When an O atom (of a hydroxyl; neighbours Ga at 1.92 Å (which has 6 O), Zn at 2.03 Å (5 O), In at 2.59 Å (6 O); H at 0.984 Å; 0.98 Å from the defect) at interstitial H (charge +1; as a hydroxyl; nearest metals Ga at 2.4 Å, Zn at 2.4 Å, Zn at 2.7 Å, In at 3.0 Å and In at 3.2 Å) in a-In–Ga–Zn–O with cation ratio In:Ga:Zn = 3:1:1 is calculated with r2SCAN ΔSCF (remark: a learned potential made the glass; without the cell's charged background, about 0.2 eV higher per unit of positive charge), the O 1s XPS binding energy shift vs. the mean over O atoms in the defect-free film is 1.44 eV.
When Nb on Hf's site next to a vacancy of O in monoclinic HfO2 [P21/c] (charge -1, spin 1, on the O site with 4 Hf at a mean 2.20 Å, about C1 symmetry, nucleus: Nb with 6 O at 2.12 to 2.26 Å, part of the defect and with the most spin) is calculated with HSE06 (remark: transition-metal guests' couplings missed their lab check; much of the isotropic part may be the PAW potential's error; the PAW potential put a test molecule's isotropic part far off; the orbital term is left out, and may be large), the smallest-magnitude principal value of the ⁹³Nb hyperfine tensor is -133 MHz, the principal component of A(⁹³Nb) with the second-largest absolute value is -187 MHz, the ⁹³Nb HFC principal value (largest in magnitude) is -226 MHz and the core contribution to the ⁹³Nb Fermi contact term is -39.9 MHz.
We ran HSE06 on Ag on Sn's site in rutile SnO2 [P42/mnm] (net spin 1 μB at charge 0 and 2 μB at charge -1) and found that its ε(-1/0) − Ev is 1.42 eV and its Ec − ε(-1/0) is 1.44 eV.
When Cr on Al's site in NiAl [Pm-3m] is calculated with optB86b-vdW on r2SCAN geometries (remark: not checked against measurements), the solution energy of Cr relative to bulk Cr and bulk Al is 1.83 eV.
We ran rev-vdW-DF2 on r2SCAN+rVV10 geometries on the reaction Si-CH3 + HBr → Si-Br + CH4 of one molecule with one Si-CH3 bond in porous methylated silica glass (SiCOH) containing two CH3 groups per three Si (modeled by Si27C18O45H54) (lowest found in a search over such bonds) (remark: the same calculation in r2SCAN+rVV10 missed its lab check on reaction energies; the glass is a bond-switching model) and found that its reaction energy ΔE (from the isolated molecule and bare glass, byproduct released as gas, negative if favorable) is -0.99 eV.
We ran ωB97M-V//r2SCAN+rVV10 on AlMeCl2 adsorbed on Si(111), with one H on each top Si atom (coverage 0.87 per nm², intact) (remark: not checked against measurements; counts from the monomer, though the vapour can be largely dimers) and found that its Ead (negative values indicate attraction to the surface) is -0.55 eV.
When a single Co adatom at a close-packed step of fcc Co(100) is calculated with r2SCAN+rVV10 (remark: this method missed its lab check on barriers), the migration barrier on the upper terrace, by hopping is 0.634 eV, the diffusion barrier for hopping along the lower step edge is 0.347 eV, the interlayer hopping barrier Ea, upper step edge → lower terrace is 0.904 eV, the excess energy of the hop-down transition state over the terrace-hop transition state is 0.289 eV, the step-down diffusion barrier via atomic exchange, relative to the upper-edge site is 0.737 eV and the ES barrier for descent by exchange, E_saddle(step) − E_saddle(terrace) is 0.123 eV.
When O_i near the SiO2/Si0.75Ge0.25(001) interface, Si0.75Ge0.25 coherently strained to Si (8.5 Å into the Si0.75Ge0.25 from interface 1, bonded to 2 Si at charge 0, Fermi level at the VBM of Si0.75Ge0.25, against O2 molecules) is calculated with HSE06 (remark: one site in one model; not converged with the cell's size; not checked against measurements), the formation energy for a defect charge of 0 is -2.79 eV.
When gaseous Si(CF3)F2 (name: difluoro(trifluoromethyl)silicon) is calculated with binary-encounter-Bethe (BEB) theory on G0W0 levels//ωB97X-D3(BJ) (remark: not checked against measurements), the electron-impact total ionization cross section (TICS) at 100 eV is 9.63 Å², the electron-impact total ionization cross section (TICS) at 200 eV is 8.81 Å², the electron-impact total ionization cross section (TICS) at 500 eV is 5.81 Å² and the electron-impact total ionization cross section (TICS) at 1000 eV is 3.70 Å².
We ran HSE06 on a vacant Si site near the boundary between Si2N2O and a Si(001) substrate (3.5 Å into the Si from interface 1, at a site bonded to 4 Si) (remark: one site in one model; a broken-symmetry spin state; this method missed its lab check) and found that its (+1/0) charge transition level above the Si VBM is 0.07 eV, its depth of the (+1/0) transition level below the Si conduction band edge is 1.06 eV, its defect level (+1/0) above EV of a-Si2N2O is 1.56 eV and its E_CBM(a-Si2N2O) − ε(+1/0) is 3.45 eV.
When the gas-phase ion-pair formation e⁻ + MgCl(NEtMe) → Mg(NEtMe)⁺ (rearranged) + Cl⁻ + e⁻ is calculated with PBE0-D3(BJ)//ωB97X-D3(BJ) (remark: not checked against measurements), the thermochemical threshold Eth(0 K) is 7.93 eV.
We ran rev-vdW-DF2 on NH2NH* on dmpd-precovered Ru(10-15) (1.2 dmpd/nm²) (1.69 nm² cell, dmpd: 2,4-dimethylpentadienyl) (remark: this method missed its lab check on clean surfaces; the clean surface was searched harder than the layer; the clean surface's cell may differ in width) and found that its adsorption energy penalty vs. the clean surface (positive = weaker binding) is 0.29 eV.
When an N vacancy near the interface of SiO2 deposited on the polar faces of Al0.25Ga0.75N (3.9 Å into the Al0.25Ga0.75N from interface 1, the metal face, (0001), of Al0.25Ga0.75N against SiO2, at a site bonded to 2 Al + 2 Ga) is calculated with HSE06 (remark: one site in one model; includes a wider rearrangement of the stack; this method missed its lab check; includes rebonding), the Franck–Condon (vertical) charge transition level, 0 → -1, above the Al0.25Ga0.75N valence band edge is 4.19 eV, the reorganisation energy released in charge state -1 after vertical charge transition from 0 is 0.77 eV, the Franck–Condon (vertical) charge transition level, -1 → 0, above the Al0.25Ga0.75N valence band edge is 2.49 eV, the reorganisation energy released in charge state 0 after vertical charge transition from -1 is 0.93 eV and the ΔQ (0/-1) is 30.9 amu^½ Å.
We ran r2SCAN on a Tc atom occupying a Si lattice site (Tc(Si)) in β-Si3N4 [P63/m] (net spin 1 μB at charge -2 and 0 μB at charge -3, in a metastable form at charge -3) (remark: one charge is never the lowest (negative U); a lower electronic state was found; one charge would lose its carrier to a band; such barriers missed their lab check, and real ones can be far lower) and found that its classical barrier for electron capture at charge state -2 (configuration-coordinate diagram) is 0.23 eV and its non-radiative electron-capture barrier by Marcus theory, starting from charge state -2 is 0.22 eV.
We ran PBEsol on HSE06 geometries on an O vacancy with added S (charge 0; 0.1 Å into the amorphous Al2O3 from the interface; nearest its centre are S at 0.0 Å, Zn at 2.2 Å and Zn at 2.3 Å) in a stack of a-Al2O3/a-InGaZn4O7 stack (remark: atoms' shifts narrowly missed their lab check; one small model of the interface; includes a wider rearrangement of the stack) and found that its defect-induced initial-state Ga 2p core-level shift for one atom 3.3 Å from the defect center is 0.00 eV, its defect-induced initial-state O 1s core-level shift for one atom 3.4 Å from the defect center is 0.01 eV and its defect-induced initial-state O 1s core-level shift for one atom 3.6 Å from the defect center is -0.09 eV.
When a C atom (bonded to 2 C and 2 Co) of intact adsorbed dicobalt hexacarbonyl tert-butylacetylene on clean m-ZrO2(-111) (coverage 0.75 per nm²) is calculated with r2SCAN on r2SCAN+rVV10 geometries (remark: at best metastable, as a reacted form is lower; less sure, as electrons probably drifted into a level that the hole pulls down), the QTAIM charge of C in the presence of the core hole, including the hole's charge is -1.19 e and the number of electrons gained by the adsorbate on core-hole formation from Bader analysis, which overestimates the charge transfer is 0.15.